DFT results

GGA-PBE run on CaGaSnH (space group P3m1) finished: formation energy = -0.37 eV atom⁻¹